tetragonal Pd1 Pt1 Ta6 (#123) / PET-OMat-S (machine-learned potential) / incompressibility: 202 GPa
fluorite-type cobalt disilicide / PBEsol / incompressibility: 195 GPa; vs expt.: CoSi2 (Fm-3m): bulk modulus = 158 GPa (298 K, 660 A film on Si(100), from fitted C11 and C12, Brillouin scattering)
trigonal Al1 As3 Ga1 In1 (#156), cell parameters taken from InGaAlSb₃ / PET-MAD-S 1.6 (machine-learned potential) / incompressibility: 20 GPa
monoclinic Ge2 Hf1 Si2 Ta3 (#6) / PET-MAD-S 1.6 (machine-learned potential) / incompressibility: 180 GPa
trigonal Bi2 Sb1 Te3 (#164) / PBEsol / incompressibility: 50 GPa
Hf2TiMoO8 (P2) / CHGNet 0.3.0 (machine-learned potential) / incompressibility: 144 GPa
monoclinic O6 Pb2 Ru1 Zr1 (#12) / SevenNet-0 (machine-learned potential) / incompressibility: 162 GPa
HfZrCN (P4/mmm) / PBE / incompressibility: 247 GPa
triclinic Ag2 H6 O10 S1 Se1 (#1) / PBEsol / incompressibility: 31 GPa
rhombohedral As1 Br1 Mg2 (#160) / PET-OMat-S+D3(BJ) (machine-learned potential) / incompressibility: 29 GPa
tetragonal Br1 Cl2 K3 (#139) / PBEsol / incompressibility: 17 GPa
fcc copper / PBE / incompressibility: 139 GPa; vs expt.: bulk modulus = 140 GPa (fcc)
hexagonal ordered Sn₀.₅Ge₀.₅ (#194) / GFN1-xTB (tight binding) (remark: doubtful: it relaxed to a cell whose proportions differ from the given one's by over 8%) / incompressibility: 98 GPa
tetragonal ordered Sn₀.₅Ge₀.₅O (#129) / rVV10 / incompressibility: 43 GPa
FeSi-type ruthenium monosilicide / PBE / incompressibility: 208 GPa
rhombohedral Co2 Ni2 Pd1 (#166) / EAM (force field) / incompressibility: 172 GPa
hexagonal Au3 Pd1 (#187) / LDA / incompressibility: 197 GPa
monoclinic ordered HgS₀.₅Se₀.₅ (#8) / Stillinger-Weber (force field) / incompressibility: 59 GPa
Pt (Fm-3m) / rev-vdW-DF2 / incompressibility: 262 GPa; vs expt.: bulk modulus = 279 GPa
MgCd2ZnTe4 (P3m1) / PET-OMat-S+D3(BJ) (machine-learned potential) / incompressibility: 41 GPa
purple plague (gold dialuminide) (#225) / r2SCAN+D3(BJ) / incompressibility: 124 GPa
orthorhombic ordered TiGa₀.₅Al₀.₅ (#65) / PBEsol / incompressibility: 126 GPa
Sn2PbSeTe2 (P3m1) / LDA / incompressibility: 48 GPa
hexagonal Al1 Lu1 O6 Sc2 (#187) / SevenNet-0 (machine-learned potential) / incompressibility: 166 GPa
SrHg (Pm-3m) / PBE / incompressibility: 28 GPa
AlGaN2 (P3m1) / PET-OMAD-S (machine-learned potential) / incompressibility: 189 GPa
cubic Ge1 Ru1 (#221) / LDA / incompressibility: 251 GPa
KPbCl3 (Pm-3m) / optB88-vdW / incompressibility: 25 GPa
orthorhombic Ga1 In2 P3 (#44), cell parameters taken from In₂GaAs₃ / PET-OMat-S (machine-learned potential) / incompressibility: 33 GPa
cubic F6 Na1 Ti1 Tl1 (#216) / PBE / incompressibility: 31 GPa
trigonal ordered ZnSe₀.₅Te₀.₅ (#156) / PBEsol+U / incompressibility: 55 GPa
orthorhombic aluminum orthotantalate (#65) / PBE / incompressibility: 211 GPa